We ran MS-PBEl on Pd replacing Pt (site 2 of 4) in SnZn2Pt9 [P4/mmm] (substituted fraction x = 1/18) and found that its density of states within about 0.4 eV of the Fermi level is 0.685 states/eV per atom.

We ran r²SCAN on PtI2Br [C2/c] and found that its energy of formation is -0.39 eV/atom.

We ran r2SCAN+SOC on PdRh2Ru [R-3m] and found that its calculated band gap is 0.00 eV.

When an ultrathin sheet of MnBr2 [P63mc] (number of layers: 2) is calculated with LDA, the electron affinity is 4.92 eV.

When AlZnCu2Sc4 [R-3m] is calculated with HSE06, the calculated band gap is 0.00 eV.

We ran HSE06 on the (001) surface plane of GaIn6Mg5 [Immm] (6.7 Å thick film) and found that its calculated band gap is 0.00 eV.

When Ag2InSe2S [Cc] is calculated with PET-OMat-S (machine-learned potential), the bulk modulus is 48 GPa.

When Cu6BiPS8 [F-43m] is calculated with LDA (remark: doubtful: it includes the strain energy of another functional's geometry), the energy of formation is -0.24 eV/atom.

When Pt replacing Ag in AgCa2O6I [R3] (substituted fraction x = 1/4) is calculated with EV93, the net spin moment of the cell is 1 μB and the largest spin moment on one atom is 0.642 μB.

We ran rev-vdW-DF2 on ZnCaSrP2 [Cmc21] (remark: doubtful: it includes the strain energy of another functional's geometry) and found that its energy of formation is -1.05 eV/atom.

We ran HSE06 on SnCa2Ba4GeTe8 [C2/m] (remark: doubtful) and found that its hole mass (harmonic mean over directions) is 0.857 m_e.

When a neutral Hf-on-Y antisite in Ir3HfY2 [P4/mmm] (periodic cell with 24 atoms) is calculated with r²SCAN, the density of states within about 0.4 eV of the Fermi level is 0.522 states/eV per atom.